With r²SCAN, we obtain for Ti₂Pt₂Ni₂InAl (space group P4̄m2, #115) (at p = 3 GPa) a cell parameter a of 4.217 Å, a lattice constant c of 6.489 Å, a ρ of 10.72 g/cm³, a mean nearest-neighbour (NN) spacing of 2.611 Å, a d_min(Pt–first shell) of 2.581 Å and a longest Pt–neighbour distance in the first coordination sphere of 2.982 Å.
Calculations on RaBe2As2 (space group I4/mmm) with HSE06 yield a cell parameter a of 3.901 Å, a lattice constant c of 13.43 Å, a ρ of 6.400 g/cm³, a mean nearest-neighbour (NN) spacing of 2.562 Å and an average distance between As and its 4 nearest neighbours of 2.342 Å.